Calculations on Ga on As's site next to interstitial H in zinc-blende GaAs [F-43m] (in its lowest form at each charge) with hybrid DFT (HSE06) yield a charge-state transition level (0/−1) referenced to the VBM of 0.45 eV, a pressure coefficient of the (0/-1) transition level relative to the valence band maximum of -2 meV/GPa and a pressure coefficient of the depth of the (0/-1) charge transition level below the conduction band edge of 120 meV/GPa. With LAK on r2SCAN geometries, we obtain for an O atom (bonded to 1 Ga and 2 Zn; 2.66 Å from the defect) at interstitial H (charge +1; as a hydroxyl; nearest metals Zn at 2.5 Å, Ga at 2.5 Å, Zn at 2.6 Å, Zn at 2.9 Å and Zn at 3.1 Å) in amorphous oxide of Ga and Zn in the atomic ratio 1:2 (remark: such values missed their lab check; a learned potential made the glass) an oxygen-17 quadrupolar coupling C_Q of 4.92 MHz.